Calculated properties

Within DFT-r2SCAN, Sr2As (I4/mmm, No. 139) is found to have a K0 of 33 GPa.
Nb4O5 (Cmmm, No. 65) was studied in DFT-r2SCAN, where its ΔEf equals -2.4 eV atom⁻¹.